r²SCAN + T-matrix and Boltzmann transport run on aluminium nitride, Si atom occupying a N lattice site (SiN), charge -1, no free-carrier scattering, averaged over directions (remark: this method missed its lab check on dopants that give free carriers; the defect's scattering is probably a little low; the change in the bonds probably reaches beyond the atoms calculated) finished: lattice thermal conductivity at 300 K (1e17 defects/cm³) = 343 W/(m K), lattice thermal conductivity at 300 K (1e18 defects/cm³) = 334 W/(m K), lattice thermal conductivity at 300 K (1e19 defects/cm³) = 276 W/(m K), lattice thermal conductivity at 300 K (1e20 defects/cm³) = 145 W/(m K), lattice thermal conductivity at 300 K (1e21 defects/cm³) = 51.2 W/(m K)
PBEsol (partly with r²SCAN force constants) + T-matrix and Boltzmann transport run on 4H-SiC (P63mc), interstitial B, 4H polytype, charge +3, no free-carrier scattering, averaged over directions (remark: the same calculation in r2SCAN missed its lab check on dopants that give free carriers; the defect's scattering is probably a little low; from a small supercell, whose images affect the defect strongly) finished: lattice thermal conductivity at 300 K (1e17 defects/cm³) = 425 W/(m K), lattice thermal conductivity at 300 K (1e18 defects/cm³) = 422 W/(m K), lattice thermal conductivity at 300 K (1e19 defects/cm³) = 399 W/(m K), lattice thermal conductivity at 300 K (1e20 defects/cm³) = 307 W/(m K), lattice thermal conductivity at 300 K (1e21 defects/cm³) = 178 W/(m K)
PBEsol (partly with r²SCAN force constants) + T-matrix and Boltzmann transport run on rhombohedral IGZO (R3m, rhombohedral), Y atom occupying a Ga lattice site (YGa), ordered model, neutral, 1e20 defects/cm³ (remark: the same calculation in r2SCAN missed its lab check; the real, disordered material conducts heat much less well) finished: lattice thermal conductivity at 300 K (perpendicular to c) = 22.9 W/(m K), lattice thermal conductivity at 300 K (along c) = 17.6 W/(m K)
r²SCAN + T-matrix and Boltzmann transport run on wurtzite ZnO (P63mc), Si on Zn's site, charge +2, no free-carrier scattering, 1e20 defects/cm³, averaged over directions (remark: this method missed its lab check on dopants that give free carriers; the defect's scattering is probably a little low) finished: lattice thermal conductivity at 300 K (free paths limited by boundaries to 20 nm) = 8.81 W/(m K), lattice thermal conductivity at 300 K (free paths limited by boundaries to 100 nm) = 15.8 W/(m K), lattice thermal conductivity at 300 K (free paths limited by boundaries to 1000 nm) = 25.2 W/(m K)
PBEsol (partly with r²SCAN force constants) + T-matrix and Boltzmann transport run on corundum (aluminum(III) oxide), aluminum monovacancy (V_Al), charge -3, no free-carrier scattering, averaged over directions (remark: the same calculation in r2SCAN missed its lab check on dopants that give free carriers; the defect's scattering is probably a little low; the change in the bonds probably reaches beyond the atoms calculated; a lower structure may have been missed; this charge state may not be the stable one) finished: lattice thermal conductivity at 300 K (1e17 defects/cm³) = 36.4 W/(m K), lattice thermal conductivity at 300 K (1e18 defects/cm³) = 36.3 W/(m K), lattice thermal conductivity at 300 K (1e19 defects/cm³) = 35.1 W/(m K), lattice thermal conductivity at 300 K (1e20 defects/cm³) = 27.7 W/(m K), lattice thermal conductivity at 300 K (1e21 defects/cm³) = 14.4 W/(m K)
HSE06 (partly with r²SCAN force constants) + T-matrix and Boltzmann transport run on alpha-Ga2O3 (R-3c), As on Ga's site, neutral, averaged over directions (remark: the same calculation in r2SCAN missed its lab check; may not be converged in the phonon mesh) finished: lattice thermal conductivity at 300 K (1e17 defects/cm³) = 14.7 W/(m K), lattice thermal conductivity at 300 K (1e18 defects/cm³) = 14.7 W/(m K), lattice thermal conductivity at 300 K (1e19 defects/cm³) = 14.3 W/(m K), lattice thermal conductivity at 300 K (1e20 defects/cm³) = 12.4 W/(m K), lattice thermal conductivity at 300 K (1e21 defects/cm³) = 7.43 W/(m K)
HSE06 (partly with r²SCAN force constants) + T-matrix and Boltzmann transport run on gallium mononitride, As atom occupying a Ga lattice site (AsGa), neutral, 1e20 defects/cm³ (remark: the same calculation in r2SCAN missed its lab check) finished: lattice thermal conductivity at 300 K (perpendicular to c) = 122 W/(m K), lattice thermal conductivity at 300 K (along c) = 107 W/(m K)
HSE06 (partly with r²SCAN force constants) + T-matrix and Boltzmann transport run on diamond (carbon), substitutional Mo (MoC), neutral, 2 unpaired electrons (remark: the same calculation in r2SCAN missed its lab check; leaves out scattering by the defect's spin or reorientation; from a small supercell, whose images affect the defect strongly) finished: lattice thermal conductivity at 300 K (1e17 defects/cm³) = 2580 W/(m K), lattice thermal conductivity at 300 K (1e18 defects/cm³) = 2390 W/(m K), lattice thermal conductivity at 300 K (1e19 defects/cm³) = 1600 W/(m K), lattice thermal conductivity at 300 K (1e20 defects/cm³) = 510 W/(m K)
r²SCAN + T-matrix and Boltzmann transport run on zinc-blende GaP (F-43m), C on Ga's site, charge -1, C relaxed off the site, no free-carrier scattering, 1e20 defects/cm³ (remark: this method missed its lab check on dopants that give free carriers; the defect's scattering is probably a little low) finished: lattice thermal conductivity at 300 K (free paths limited by boundaries to 20 nm) = 5.89 W/(m K), lattice thermal conductivity at 300 K (free paths limited by boundaries to 100 nm) = 12.1 W/(m K), lattice thermal conductivity at 300 K (free paths limited by boundaries to 1000 nm) = 23.4 W/(m K)
PBEsol (partly with r²SCAN force constants) + T-matrix and Boltzmann transport run on diamond-cubic Ge (Fd-3m), Sn on Ge's site, neutral (remark: the same calculation in r2SCAN missed its lab check; the host's gap nearly or wholly closes in this functional) finished: lattice thermal conductivity at 300 K (1e17 defects/cm³) = 49.9 W/(m K), lattice thermal conductivity at 300 K (1e18 defects/cm³) = 49.7 W/(m K), lattice thermal conductivity at 300 K (1e19 defects/cm³) = 48.3 W/(m K), lattice thermal conductivity at 300 K (1e20 defects/cm³) = 40.8 W/(m K), lattice thermal conductivity at 300 K (1e21 defects/cm³) = 25.7 W/(m K)
r²SCAN + T-matrix and Boltzmann transport run on cubic BAs (F-43m), Si on B's site, charge +1, no free-carrier scattering, 1e20 defects/cm³ (remark: this method missed its lab check on dopants that give free carriers) finished: lattice thermal conductivity at 300 K (with only the defect's mass change) = 852 W/(m K), lattice thermal conductivity at 300 K (with only the defect's force-constant change) = 330 W/(m K)
r²SCAN + T-matrix and Boltzmann transport run on monoclinic hafnium(IV) oxide (P2₁/c, monoclinic), Sn atom occupying a Hf lattice site (SnHf), neutral, 1e20 defects/cm³, averaged over directions (remark: this method missed its lab check; the host's anharmonic force constants fit less well than usual) finished: lattice thermal conductivity at 300 K (free paths limited by boundaries to 20 nm) = 5.20 W/(m K), lattice thermal conductivity at 300 K (free paths limited by boundaries to 100 nm) = 8.02 W/(m K), lattice thermal conductivity at 300 K (free paths limited by boundaries to 1000 nm) = 11.0 W/(m K)
HSE06 (partly with r²SCAN force constants) + T-matrix and Boltzmann transport run on magnesium monoxide, Fe interstitial (Feᵢ), charge +1, 3 unpaired electrons, no free-carrier scattering, 1e20 defects/cm³ (remark: the same calculation in r2SCAN missed its lab check on dopants that give free carriers; the defect's scattering is probably a little low; leaves out scattering by the defect's spin or reorientation; rough, as an atom is too loosely held to be harmonic) finished: lattice thermal conductivity at 300 K (with only the defect's force-constant change, as if it had no mass) = 31.5 W/(m K)
HSE06 (partly with r²SCAN force constants) + T-matrix and Boltzmann transport run on rutile SnO2 (P42/mnm), Sb on Sn's site, charge +1, no free-carrier scattering, 1e20 defects/cm³, averaged over directions (remark: the same calculation in r2SCAN missed its lab check on dopants that give free carriers; the defect's scattering is probably a little low) finished: lattice thermal conductivity at 300 K (free paths limited by boundaries to 20 nm) = 11.9 W/(m K), lattice thermal conductivity at 300 K (free paths limited by boundaries to 100 nm) = 22.9 W/(m K), lattice thermal conductivity at 300 K (free paths limited by boundaries to 1000 nm) = 36.5 W/(m K)
r²SCAN + T-matrix and Boltzmann transport run on diamond cubic Si (Fd-3m), Ta on Si's site, charge +1, Ta relaxed off the site, no free-carrier scattering (remark: this method missed its lab check on dopants that give free carriers) finished: lattice thermal conductivity at 300 K (1e17 defects/cm³) = 163 W/(m K), lattice thermal conductivity at 300 K (1e18 defects/cm³) = 150 W/(m K), lattice thermal conductivity at 300 K (1e19 defects/cm³) = 109 W/(m K), lattice thermal conductivity at 300 K (1e20 defects/cm³) = 46.2 W/(m K)
HSE06 (partly with r²SCAN force constants) + T-matrix and Boltzmann transport run on zinc-blende GeSi (F-43m), interstitial W, ordered model, neutral, 1e20 defects/cm³ (remark: the same calculation in r2SCAN missed its lab check; from a small supercell, whose images affect the defect strongly; the real, disordered material conducts heat much less well) finished: lattice thermal conductivity at 300 K (with only the defect's force-constant change, as if it had no mass) = 58.1 W/(m K)